compound; symmetry; theory; atomic volume [Å3/atom]
trigonal CdZn5S6; P3m1; DFT-LDA; 19.4